Computed values

formula & symmetry & case & method & remark & result \\
\hline
tungsten titanium silicide WTiSi$_2$ & Pmn2$_1$ & -1.2% biaxial strain in the (010) plane & r2SCAN & - & unit-cell parameter a 3.934 Å; lattice constant b 6.096 Å; length of lattice vector c 4.756 Å; D$_{calc}$ 8.381 g/cc; nearest-neighbor distance averaged over all atoms 2.483 Å; minimum distance from W to its nearest neighbors 2.476 Å \\
CuIn$_3$P$_2$Te$_2$ & P$\bar{4}$m2 & - & PBEsol & - & formation energy per atom -0.20 eV/atom \\
Ta-Ir compound Ta$_9$Ir & C2/m & -2% uniaxial strain along [010] & LDA & - & DOS within ~0.2 eV of E$_F$ 0.938 states/eV per atom \\
Cr-Ag compound CrAg$_5$ & C2/m & - & r2SCAN & - & magnetic moment 0.00 μ_B/atom \\
Ti4InGaC2 & R-3m & - & PET-MAD-S 1.6 (machine-learned potential) & - & bulk elastic modulus 134 GPa \\
iron palladium platinum boride Fe$_4$PdPtB$_4$ & P4/m & spins alternating (001) planes & PBEsol+SOC & - & magnetic moment 0.00 μ_B/atom \\
HfTiNi2Si2 & R3m & -0.5% biaxial strain in the (0001) plane & DD-r2SCANH & - & computed E$_g$ 1.00 eV \\
2H-YCuO$_2$ & P6$_3$/mmc & - & G0W0+BSE & - & E$_B$ of the lowest-lying direct exciton 0.844 eV; spectral reflectance at 589 nm 18.45 %; optical constant n at 589 nm 2.506 \\
Ag-Rh-Ir-Al compound Ag$_3$Rh$_3$Ir$_6$Al$_4$ & Cm & at 4 GPa & r2SCAN & - & distance from Al to its farthest first-shell neighbor 3.132 Å; ΔV/V$_0$ -1.760 % \\
Zr$_2$V$_2$C$_3$N & R$\bar{3}$m & on the lattice of Ti2V2C3N & r2SCAN & - & bulk elastic modulus 461 GPa \\
Pd-Sn compound PdSn$_4$ & Ccce & +3% biaxial strain in the (001) plane, other dimensions held & r2SCAN & - & nearest-neighbor distance averaged over all atoms 2.843 Å; minimum distance from Sn to its nearest neighbors 2.843 Å; distance from Sn to its farthest first-shell neighbor 2.856 Å \\
sodium indium bismuth iodide (Na2InBiI6) & No. 146 & - & r2SCAN & - & formation energy per atom -1.03 eV/atom \\
C$_{16}$F$_8$I$_2$ & P2$_1$/c & - & r2SCAN+D3(BJ) & doubtful & harmonic mean of the directional hole effective masses 5.589 m_e \\
Ta-Mn-Ni compound Ta$_5$Mn$_4$Ni & P4/mmm & +1% biaxial strain in the (001) plane & r2SCAN & - & DOS within ~0.2 eV of E$_F$ 0.587 states/eV per atom; E(ε) − E(0) 3.364 meV per atom; mean biaxial stress (tension positive) 3.964 GPa \\
Ir-Ag-Cu compound Ir$_4$AgCu & Amm2 & +2.4% uniaxial strain along [010] & HSE06 & - & computed E$_g$ 0.00 eV \\
Ba$_2$GaO$_3$Br & P4/nmm & - & r2SCAN & - & harmonic mean of the directional hole effective masses 1.766 m_e \\
YPd5Se & P4/mmm & - & LDA & doubtful: it includes the strain energy of another functional's geometry & formation energy per atom -0.58 eV/atom \\
gold tantalum niobium antimonide AuTaNbSb$_3$ & I2$_1$2$_1$2$_1$ & - & r2SCAN & - & formation energy per atom -0.14 eV/atom \\
Fe3Pd4 & R3 & - & PBEsol & - & magnetic moment 1.45 μ_B/atom \\
hexagonal BN & - & -4.5% biaxial strain in the (0001) plane & GFN1-xTB (tight binding) & doubtful & harmonic mean of the directional hole effective masses 1.146 m_e \\
hafnium gallium sulfide Hf$_4$GaS$_8$ & F$\bar{4}$3m & - & MS0 & - & DOS within ~0.4 eV of E$_F$ 0.393 states/eV per atom \\
molybdenum chromium aluminum carbide MoCr$_2$AlC$_2$ & P6$_3$/mmc & - & PBEsol & - & volume 10.9 A^3/atom \\
lead selenide PbSe & Pm$\bar{3}$m & - & PBEsol & doubtful & DOS within ~0.2 eV of E$_F$ 0.498 states/eV per atom \\
Nb-Pd compound NbPd$_2$ & Immm & +2.4% biaxial strain in the (001) plane & PET-OMat-S (machine-learned potential) & - & E(ε) − E(0) 17.99 meV per atom; mean biaxial stress (tension positive) 7.254 GPa \\
HgSnSeTe & P3m1 & - & N12 & doubtful: it includes the strain energy of another functional's geometry & formation energy per atom -0.12 eV/atom \\
Ag5Ge & Amm2 & - & vdW-DF & - & DOS within ~0.2 eV of E$_F$ 0.307 states/eV per atom \\
Mg-Y-Al compound Mg$_2$Y$_3$Al & P$\bar{3}$m1 & - & WC & - & bulk elastic modulus 52 GPa \\
titanium zirconium vanadium telluride TiZrVTe$_6$ & Cm & +0.8% biaxial strain in the (001) plane & r2SCAN+rVV10 & - & magnetic moment 0.20 μ_B/atom \\
WNi7 & P-6m2 & - & MACE-MPA-0 (machine-learned potential) & - & elastic constant C$_{44}$ 71.06 GPa; Poisson's ratio (Hill) 0.327; aggregate compressional wave velocity V$_P$ 5.633 km/s; aggregate shear-wave velocity V$_S$ 2.858 km/s; θ$_D$^el 423.1 K \\
Ru-Ni-Co compound Ru$_3$Ni$_2$Co$_2$ & C2/m & - & PBEsol & - & volume 11.7 A^3/atom \\
C4Br4S3 & P-1 & on the lattice of C4Cl4S3 & rVV10 & - & Voigt–Reuss–Hill shear modulus 10.74 GPa; Young's modulus (Voigt–Reuss–Hill average) 28.69 GPa; Poisson's ratio (Hill) 0.335 \\
C$_6$H$_6$Br$_2$N$_2$O & P$\bar{1}$ & - & rVV10 & - & volume 11.8 A^3/atom \\